{"formula": "In3Ga2AlP6", "sg": "Pm", "case": "+4.5% shear strain between [010] and [100]", "xc": "rSCAN", "harmonic average of the effective mass of holes over crystal directions [mₑ]": 0.252}
{"formula": "Pb2GeO4", "sg": "P21/c", "xc": "r2SCAN meta-GGA", "harmonic average of the effective mass of holes over crystal directions [mₑ]": 1.788}
{"formula": "Sr3SnHf2O9", "sg": "P4/mmm", "case": "at 1.5 GPa", "xc": "r2SCAN meta-GGA", "remark": "doubtful: two programs disagree under PBEsol", "harmonic average of the effective mass of holes over crystal directions [mₑ]": 1.320}
{"formula": "C12H8AgN5O3", "sg": "C2", "case": "at 3 GPa", "xc": "r2SCAN+D3(BJ)", "harmonic average of the effective mass of holes over crystal directions [mₑ]": 3.951}
{"formula": "CdAg2SiSe3Te", "sg": "Cm, monoclinic", "case": "at 1.5 GPa", "xc": "DFT (PBEsol)", "remark": "doubtful", "harmonic average of the effective mass of holes over crystal directions [mₑ]": 0.161}
{"formula": "Al2ZnO4 spinel", "sg": "Fd-3m, cubic", "case": "ε_biax = +1.2% in the (111) plane", "xc": "DFT (PBEsol)", "harmonic average of the effective mass of holes over crystal directions [mₑ]": 0.883, "strain energy [meV per atom]": 3.447, "direction-averaged in-plane stress σ_ip (positive for tension) [GPa]": 5.000}
{"formula": "K2O", "sg": "P42/mnm, tetragonal", "xc": "r2SCAN meta-GGA", "remark": "doubtful", "harmonic average of the effective mass of holes over crystal directions [mₑ]": 4.043}
{"formula": "Li2BeSiTe4", "sg": "P1", "xc": "DFT (PBEsol)", "harmonic average of the effective mass of holes over crystal directions [mₑ]": 0.601}
{"formula": "CBr3F", "sg": "Pnma", "xc": "rVV10", "remark": "doubtful", "harmonic average of the effective mass of holes over crystal directions [mₑ]": 2.864}
{"formula": "CaCsClBr2", "sg": "Cmcm, orthorhombic", "xc": "DFT (PBEsol)", "harmonic average of the effective mass of holes over crystal directions [mₑ]": 1.067, "shear modulus (VRH average) [GPa]": 9.88, "aggregate Young's modulus Y (VRH) [GPa]": 25.65, "ν_VRH": 0.299, "speed of sound (longitudinal, polycrystalline) [km/s]": 3.066}
{"formula": "CuC2N3", "sg": "Cmcm, orthorhombic", "case": "+2% strain applied along the [001] axis", "xc": "rev-vdW-DF2", "remark": "doubtful", "harmonic average of the effective mass of holes over crystal directions [mₑ]": 1.101}
{"formula": "C26H18Se2", "sg": "P-1, triclinic", "xc": "HSE06+D3(BJ)", "remark": "doubtful", "harmonic average of the effective mass of holes over crystal directions [mₑ]": 3.829}
{"formula": "C2HgN2", "sg": "I-42d, tetragonal", "case": "at 2 GPa", "xc": "r2SCAN+D3(BJ)", "harmonic average of the effective mass of holes over crystal directions [mₑ]": 2.372}
{"formula": "LaAlP2O6", "sg": "R-3m", "case": "at 10 GPa", "xc": "r2SCAN meta-GGA", "remark": "doubtful", "harmonic average of the effective mass of holes over crystal directions [mₑ]": 2.805}
{"formula": "C6H5FN2", "sg": "P-1, triclinic", "xc": "r2SCAN+D4", "remark": "doubtful", "harmonic average of the effective mass of holes over crystal directions [mₑ]": 4.407}
{"formula": "Cs2Te3", "sg": "Cmc21, orthorhombic", "case": "-2% strain applied along the [100] axis", "xc": "AM05", "harmonic average of the effective mass of holes over crystal directions [mₑ]": 1.102}
{"formula": "C8H7BrO2", "sg": "P-1, triclinic", "case": "at 6 GPa", "xc": "DFT-LDA", "remark": "doubtful", "harmonic average of the effective mass of holes over crystal directions [mₑ]": 1.937}
{"formula": "C28H10F8Se4", "sg": "P21/c, monoclinic", "xc": "optB88-vdW", "remark": "doubtful", "harmonic average of the effective mass of holes over crystal directions [mₑ]": 2.043}
{"formula": "Cd4Mg2Se2S3Te", "sg": "Cm, monoclinic", "case": "sheared by +1.8% between the [100] and [010] axes", "xc": "DFT (PBEsol)", "harmonic average of the effective mass of holes over crystal directions [mₑ]": 0.372, "strain energy [meV per atom]": 0.489, "shear stress [GPa]": 0.328}
{"formula": "ZnSrSi2O6", "sg": "R-3, rhombohedral", "xc": "HSE06 hybrid DFT", "remark": "doubtful", "harmonic average of the effective mass of holes over crystal directions [mₑ]": 1.791}
{"formula": "Li3Sc3Pd2PtSi3", "sg": "Imm2", "xc": "revTPSS", "remark": "doubtful", "harmonic average of the effective mass of holes over crystal directions [mₑ]": 0.352}
{"formula": "C4H5IN2O", "sg": "P-1, triclinic", "xc": "r2SCAN+D3(BJ)-ATM", "harmonic average of the effective mass of holes over crystal directions [mₑ]": 3.249}
{"formula": "SiSe2", "sg": "P-3m1, trigonal", "case": "ε_biax = +2.25% in the (0001) plane", "xc": "r2SCAN+rVV10", "harmonic average of the effective mass of holes over crystal directions [mₑ]": 0.890, "strain energy [meV per atom]": 12.85, "direction-averaged in-plane stress σ_ip (positive for tension) [GPa]": 4.124}
{"formula": "C16H22O8", "sg": "P-1, triclinic", "case": "at 1 GPa", "xc": "r2SCAN+D3(BJ)", "remark": "doubtful: two programs disagree under rVV10", "harmonic average of the effective mass of holes over crystal directions [mₑ]": 2.409}
{"formula": "AgLi2F3", "sg": "P-3m1, trigonal", "xc": "DFT-LDA", "remark": "doubtful", "harmonic average of the effective mass of holes over crystal directions [mₑ]": 2.423}
{"formula": "Cs3TaSe4", "sg": "I-42m", "xc": "GLLB-SC", "harmonic average of the effective mass of holes over crystal directions [mₑ]": 2.383}
{"formula": "Yb4As2O", "sg": "I4/mmm", "xc": "DFT (PBEsol)", "remark": "4f levels left out", "harmonic average of the effective mass of holes over crystal directions [mₑ]": 0.340, "median of the energy distribution of optical transitions [eV]": 3.679}
{"formula": "GaAl4NP4", "sg": "Imm2, orthorhombic", "case": "+2% [001] uniaxial strain, lateral dimensions fixed", "xc": "r2SCAN meta-GGA", "harmonic average of the effective mass of holes over crystal directions [mₑ]": 0.438, "strain energy [meV per atom]": 3.231, "uniaxial stress σ (positive in tension) [GPa]": 2.858}
{"formula": "In3Ga5Se5S3", "sg": "P3m1", "case": "at 2 GPa", "xc": "rev-vdW-DF2", "harmonic average of the effective mass of holes over crystal directions [mₑ]": 0.189}
{"formula": "CSe2", "sg": "Cmce, orthorhombic", "case": "at 4 GPa", "xc": "rVV10", "harmonic average of the effective mass of holes over crystal directions [mₑ]": 0.363, "shear modulus (VRH average) [GPa]": 10.51, "aggregate Young's modulus Y (VRH) [GPa]": 28.24, "ν_VRH": 0.344}
{"formula": "NiAs-type BeSe", "case": "at 8 GPa", "xc": "r2SCAN meta-GGA", "harmonic average of the effective mass of holes over crystal directions [mₑ]": 0.397}
{"formula": "C8H5BrN2O6", "sg": "P-1, triclinic", "xc": "v2-sregTM", "remark": "doubtful", "harmonic average of the effective mass of holes over crystal directions [mₑ]": 5.694}